Calculated properties

Formula; Space group; System; Functional; Remark; Result
atomic chlorine on the silicon-terminated (112) face of tetragonal WSi2 precovered with nitrogen at 7.2 atoms/nm²; -; 1.24 nm² cell; rev-vdW-DF2; the surface itself rearranges; "net charge of the adsorbed species by Bader analysis -0.74 e; work function shift upon adsorption 0.31 eV; upper end of the adsorbate's harmonic vibrational spectrum 338 1/cm"
Ge(100)-(2×1) slab, one SH plus one H per dimer, every SH on the same row side; -; etch step (*Ge)2(*GeH)Ge(SH) + H2O(g) + H2O(g) → (*Ge)2Ge(OH)(SH) + *GeH2 + H2O(g) (H2O breaking the Ge-Ge dimer bond, with a second H2O as the proton's relay), at a site where one Ge atom starts bonded to S at 2.26, Ge at 2.45, Ge at 2.46, Ge at 2.50 Å, 1.28 nm² cell; r²SCAN+rVV10; this method missed its lab check on barriers; "activation energy from the adsorbed state 1.46 eV; ETS relative to the separated reactants 0.40 eV; reverse activation barrier relative to the adsorbed products 0.84 eV; effective barrier including desorption, defined as the largest rise from any state to a later state 1.46 eV"
a Si dangling bond (backed by three Si) with added SH near the interface of HfO2 on Si(001); -; 0.7 Å into the Si from interface 2, the lower (001) face of Si against HfO2; DFT-HSE06; "one site in one model; the passivant also bonds to other atoms; its depth differs with its charge"; net spin magnetic moment in charge state 0 0.00 μB
H–Si(100)(2×1) with one Si–H bond per dimer atom; -; band of the umbrella of CH3 bonded to N (2 modes per cell) at the reacting site after the step Si-H* + Mo(NtBu)2(NMe2)2 → Si-Mo(NtBu)2(NMe2)* + HNMe2, 1.2 nm² cell; DFT-PBEsol; "not checked against measurements; the product may have lower forms"; integrated IR absorption intensity per cell, polarised along the surface normal 0.7 km/mol
Si–Si bond breaking by F⁻ attack on Si(SiH3)F2-SiH3 in water (cluster model for Si); -; 2 further explicit waters, etchant at 1 mol/L, associative path; r²SCAN-D4/SMD//B3LYP-D4; this method missed its lab check; free energy of the product complex with respect to the isolated reactants at 25 °C -135.4 kJ mol⁻¹
I-covered Au(100) at a coverage of 11.9 I atoms/nm², starting from the clean surface; -; removal of one surface atom as AuI3(g), 1.34 nm² cell; RPBE//r²SCAN+rVV10; "not checked against measurements; a lower structure may exist; a rebuilt layer, which a real surface needn't reach; an upper bound"; ΔE_rem (minimum over sites found, any ligands supplied by the surface) 0.58 eV
m-ZrO2; -; Pd_{Zr} center, net spin 1 μB at charge -3 and 0 μB at charge -4; DD-r²SCAN; "it has rearranged away from the named sites; a lower electronic state was found; one vibration describes it poorly; the host also self-traps holes; such barriers missed their lab check, and real ones can be far lower"; Marcus barrier for hole capture in charge state -4 1.43 eV
the reaction W((CH3)3CN)2(N(CH3)2)2(g) + 12 O3(g) → W(s) + 12 CO(g) + 15 H2(g) + 2 N2(g) + 12 O2(g); -; -; ωB97M-V with measured sublimation enthalpies; this method missed its lab check; ΔrH(298 K) -33.79 eV
trimethylsilylated α-cristobalite SiO2(101) (2.4 OSiMe3/nm², 2.4 OH/nm²); -; "surface C atom (bonded to 3 H, and to C of the adsorbate; 0.1 Å below the adsorbate-free surface's top heavy atom) beside reacted COS (turned into C2H3OS (with CH3 from the slab, on Si)), coverage 0.61 per nm²"; r²SCAN on r²SCAN+rVV10 geometries; "one of several forms of this termination; other products may be lower"; "ground-state partial charge on C from Bader analysis 0.04 e; C Bader charge (core-hole state, incl. hole charge) -1.11 e"
gaseous Co(tBu-dad)2; -; name: bis(1,4-di-tert-butyl-1,4-diazabutadiene)cobalt; binary-encounter-Bethe (BEB) theory on Hartree-Fock orbitals with an ωB97M-V threshold; "not checked against measurements; its ionization threshold is unsure; spin-contaminated"; "maximum total electron-impact ionization cross section 60.2 Å²; electron energy E_max at peak ionization cross section 78 eV"
rutile SnO2; P42/mnm, tetragonal; Be_{Sn} center, charge -2, Be relaxed off the site, no free-carrier scattering, 1e20 defects/cm³, averaged over directions; HSE06 (partly with r²SCAN force constants) + T-matrix and Boltzmann transport; "the same calculation in r2SCAN missed its lab check on dopants that give free carriers; the defect's scattering is probably a little low"; "300 K lattice thermal conductivity with phonon MFPs boundary-limited to 20 nm 9.17 W m-1 K-1; 300 K lattice thermal conductivity with phonon MFPs boundary-limited to 100 nm 14.7 W m-1 K-1; 300 K lattice thermal conductivity with phonon MFPs boundary-limited to 1000 nm 21.6 W m-1 K-1"
the gas-phase dissociative ionization e⁻ + SbCl2(NEtMe) → SbCl(NEtMe)⁺ + Cl + 2 e⁻; -; -; ωB97M-V//ωB97X-D3(BJ); not checked against measurements; thermodynamic energy threshold E_thr at 0 K 10.25 eV
amorphous oxide with a metal composition of In:Ga:Zn = 1:2:1; -; "O atom (bonded to 3 In; 3.08 Å from the defect) at an O vacancy (charge 0; the missing O was bonded to 2 In, 1 Ga and 1 Zn; nearest metals Zn at 1.7 Å, In at 2.1 Å, In at 2.1 Å, Ga at 2.5 Å and In at 3.3 Å)"; DFT-r2SCAN; "not checked against measurements; a learned potential made the glass; with the core hole its sign may differ"; "initial-state contribution to the O 1s binding energy shift from the average over O atoms in the defect-free film -0.42 eV; ΔEB(O 1s, initial state) with respect to the same site in the defect-free cell 0.15 eV"
amorphous In-Ga-Zn oxide (In:Ga:Zn = 2:1:2); -; "Ga atom (bonded to 4 O; 3.42 Å from the defect) at an O vacancy holding one H (charge +1; as H on metal; the missing O was bonded to 3 In and 1 Zn; nearest metals In at 1.8 Å, Zn at 2.0 Å, In at 2.2 Å, Ga at 3.5 Å and Zn at 3.7 Å)"; HSE06 on r²SCAN geometries; "such values missed their lab check; a learned potential made the glass; includes a lasting rearrangement of the glass"; ⁷¹Ga quadrupolar coupling constant C_Q -9.4 MHz
O2 on unpassivated, bare Nb(110); -; coverage 0.81 per nm², reacted: split into 2 × O (on Nb), 1 O-O bond opened; r²SCAN+rVV10; this method missed its lab check; adsorption energy of the reacted state relative to the gas-phase molecule (negative if exothermic) -10.28 eV
ZrSiO4; I41/amd; N on O's site next to N on O's site, charge +1, spin 1/2, about C1 symmetry, nucleus: N with 1 N at 1.36 Å, 1 Si at 1.77 Å and 2 Zr at 2.25 to 2.43 Å, part of the defect, 1.36 Å from the atom with the most spin; r²SCAN on HSE06 geometries; a lower, rearranged state exists; "¹⁴N quadrupole coupling constant e²qQ/h 4.21 MHz; net unpaired spin inside the atomic Voronoi polyhedron 0.238 electrons"